AsGaInP (Pm, monoclinic), 2/2 SL by CHGNet 0.3.0+D3(BJ) (machine-learned potential) => volume 23.8 Å³/atom
MoSSeTe$_2$W (P3m1, trigonal), 1/1 SL by PBE+rVV10L (remark: doubtful) => electron effective mass 0.56 m_e
SnPbSTe (Pm), 1 + 1 superlattice by HSE06 hybrid DFT => theoretical band gap 0.83 eV
Bi$_2$SeTe$_2$, freestanding sheet, bilayer, 180° twist, Te on top of Te by PBE+D3(BJ) (remark: doubtful) => electron affinity 4.98 eV
dhcp Pd (P63/mmc) by DFT-LDA (remark: doubtful) => density of states within about 0.4 eV of the Fermi level 1.722 states/eV per atom
HfTiZr2N4 (Pmm2), 2 + 2 superlattice by optB88-vdW (remark: doubtful: it includes the strain energy of another functional's geometry) => formation energy -1.86 eV/atom
ZrCl, sheet, two layers, turned 180°, Cl over Cl by PBE+D2 (remark: doubtful) => density of states within about 0.2 eV of the Fermi level 0.243 states/eV per atom
PtNiSiGe (P21), 2 + 2 superlattice by PET-OMat-S (machine-learned potential) => shear modulus (Hill average) 45.16 GPa, Young's modulus (Hill average) 122.7 GPa
Be$_4$Br$_6$ClI (Pm, monoclinic), 1/1 SL by rev-vdW-DF2 => theoretical band gap 4.76 eV
GaSeTeTl, freestanding sheet, two monolayers stacked with a 180° twist, tellurium above selenium by DFT-LDA (remark: doubtful) => work function 4.71 eV
GaLaPd$_2$Sb (P4/nmm, tetragonal), 1/1 SL by DFT (PBE) => volume 21.5 Å³/atom
Hg$_2$MgSe$_3$ (C2, monoclinic) by MACE-MPA-0 (machine-learned potential) (remark: doubtful: it relaxed to a cell whose proportions differ from the given one's by over 8%) => volume 28.5 Å³/atom
As$_2$CGeO (Cc, monoclinic) by MACE-MPA-0 (machine-learned potential) => formation energy -0.03 eV/atom
Sc2O3 (P-3m1) by DFT (PBEsol) => hole mass (harmonic mean over directions) 0.791 m_e
HfSSeTe$_2$Zr (P3m1, trigonal), 1/1 SL by PBE+D3(BJ) => volume 25.9 Å³/atom
tantalum(IV) sulfide, freestanding sheet, parallel-stacked bilayer, S on top of S by r²SCAN+D3(BJ) => lattice constant a 3.369 Å, mean distance to the nearest neighbour 2.466 Å, height between the outermost atoms 9.514 Å, spacing of the two layers' centres 6.478 Å